First-principles data

r²SCAN with semicore states gives an O atom (bonded to 2 Ga and 1 Zn at 1.81 to 1.99 Å) (the lower in coupling of 2 such) in amorphous GaZnO_x (Ga/Zn = 1/2) (undefected host, quenched structure no. 1) (remark: such values missed their lab check; a learned potential made the glass) a quadrupole coupling C_Q of ¹⁷O of 4.89 MHz. ωB97X-D3(BJ) predicts that gaseous GaF3(C2H4) (name: (ethylene)trifluorogallium) has a Ga-F distance (center to ligand) of 1.753 Å, a Ga-C distance (center to ligand) of 2.483 Å, a smallest C2H4-Ga-F angle of 96 degrees, a largest C2H4-Ga-F angle of 101 degrees, a smallest F-Ga-F angle of 117 degrees and a largest F-Ga-F angle of 118 degrees. RPBE ΔSCF on r²SCAN+rVV10 geometries gives an O atom (bonded to N, and to Al of the surface) of intact adsorbed Co(CO)3(NO) on clean (110)-oriented NiAl surface (θ = 1.08 nm⁻²) (remark: its lab check passed, but had no case like this) a core-level O 1s binding energy (from the Fermi level, calibrated to one measured line) of 530.37 eV. scalar-relativistic LDA predicts that a pair of neutral Au and Tl atoms in vacuum (pair energy minus the sum of the isolated-atom energies, lowest state found) (remark: not checked against measurements) has an interaction energy (0.45 Å apart) of 8281.3 eV, an interaction energy (0.5 Å apart) of 5761.7 eV, an interaction energy (0.6 Å apart) of 3028.9 eV, an interaction energy (0.7 Å apart) of 1711.1 eV, an interaction energy (0.8 Å apart) of 1008.1 eV and an interaction energy (0.9 Å apart) of 614.8 eV. ωB97X-D3(BJ) predicts that gaseous RuO2I2⁺ (doublet, rearranged, cation of: diiododioxoruthenium) has a zero-point energy of 0.221 eV, a lowest harmonic wavenumber of 127 cm-1 and a highest harmonic wavenumber of 1106 cm-1. r²SCAN with HSE06 band edges + a polaron self-interaction correction predicts that a Mg_{Ga} center in ZnInGaO4 (indium gallium zinc oxide) [R3m] (under the most favourable growth conditions for the dopant, Δμ_Mg = -4.85 eV and Δμ_Ga = -3.76 eV relative to the elemental phases) (remark: not checked against measurements) has a formation energy with Fermi level at valence band top (charge 0) of 1.49 eV. PBE0-D3(BJ)//ωB97X-D3(BJ) predicts that gaseous WFCl3 (name: trichlorofluorotungsten) (remark: the singlet is spin-contaminated, so the true gap is probably about twice this) has an electronic energy of the singlet relative to the triplet of 0.33 eV. RPBE//r²SCAN+rVV10 predicts that the reaction Hf* + H(Me2amd)(g) → Hf(Me2amd)* + H* (on O) (Me2amd = N,N'-dimethylacetamidinate) at a top Hf atom (originally bonded to 6 O) on adsorbate-free m-HfO2(-111) (surface unit cell of 1.31 nm²) (remark: not checked against measurements) has a reaction energy of the ligand's uptake of -0.49 eV. RPBE ΔSCF on r²SCAN+rVV10 geometries predicts that a Ni atom (bonded to 4 P) of gaseous tetrakis(trifluorophosphine)nickel (Ni(PF3)4) (isolated-molecule calculation) (remark: its lab check passed, but lacked some of these elements; less sure for a transition metal in a compound) has a core-level Ni 2p3/2 binding-energy shift (relative to Ni bonded to 4 C in gaseous Ni(CO)4) of 0.09 eV. r²SCAN ΔSCF on r²SCAN+rVV10 geometries gives an N atom (in C8H24N4Ta; bonded to 2 C and Ta; accepting an H bond from O; one of 4 alike) of the adsorbed product of the step O-H* + Ta(NMe2)5 → O-Ta(NMe2)4* + HNMe2 on (101) surface of α-cristobalite SiO2 with a single-silanol density of 4.9 nm⁻² (θ = 0.61 nm⁻²) (remark: its lab check passed, but had no case like this; the product may have lower forms) a core-level N 1s binding energy (from the vacuum level of the adsorbate-free surface, calibrated to one measured line) of 403.55 eV. CCSD(T)//PBE0-D3(BJ) predicts that the gas-phase reaction ZnH2 → ZnH + H has a bond dissociation enthalpy at 298 K of 339.8 kJ/mol. binary-encounter-Bethe (BEB) theory on Hartree-Fock orbitals with an ωB97M-V threshold gives gaseous CuCl(PMe3) (name: chloro(trimethylphosphine)copper) (remark: not checked against measurements; its ionization threshold is unsure; Hartree-Fock's electronic state may differ from DFT's) a total electron-impact ionization cross section at 10 eV of 0.378 Å², a total electron-impact ionization cross section at 12 eV of 1.25 Å², a total electron-impact ionization cross section at 15 eV of 2.72 Å², a total electron-impact ionization cross section at 20 eV of 5.92 Å², a total electron-impact ionization cross section at 30 eV of 11.1 Å² and a total electron-impact ionization cross section at 50 eV of 15.8 Å². r²SCAN + SOC + Boltzmann transport with a constant relaxation time predicts that LuPtGa [Pnma] (after r2SCAN structural relaxation, unit cell with b < a < c) (remark: the same calculation in r2SCAN missed its lab check on Hall coefficients for a constant mean free path; a component's sign depends on the scattering that is assumed; so anisotropic that a polycrystal's value can lie far from the mean) has an ordinary weak-field Hall coefficient at 295 K (negative if electron-like) (field along a) of 4.85 ×10⁻¹⁰ m³/C, an ordinary weak-field Hall coefficient at 295 K (negative if electron-like) (field along b) of 2.42 ×10⁻¹⁰ m³/C, an ordinary weak-field Hall coefficient at 295 K (negative if electron-like) (field along c) of 0.756 ×10⁻¹⁰ m³/C and an ordinary weak-field Hall coefficient at 295 K (negative if electron-like) (averaged over directions) of 2.67 ×10⁻¹⁰ m³/C. rev-vdW-DF2 gives adsorbed Ir(PF3)2 on Al/Ir-terminated IrAl(110) a shortest bond from adsorbate Ir to surface Al of 2.44 Å, a shortest bond from adsorbate Ir to surface Ir of 2.82 Å, a Ir-P bond length within the adsorbate of 2.20 Å and a F-P bond length within the adsorbate of 1.58 Å. r²SCAN+rVV10 predicts that SiPh(OMe)3 adsorbed on β-Si3N4(0001) with 6.0 F and 6.0 NH per nm² (0.67 intact molecules per nm²) has a deformation energy of the surface of 0.04 eV, a deformation energy of the adsorbate of 0.05 eV, an interaction energy of the deformed adsorbate and surface of -0.90 eV and a nonlocal dispersion term of the adsorption energy of -0.48 eV. r²SCAN-D4//ωB97X-D3(BJ) gives the gas-phase dissociation LaCl3(PH3) → LaCl3 + PH3 (remark: not checked against measurements) a bond dissociation energy at 0 K of 0.65 eV.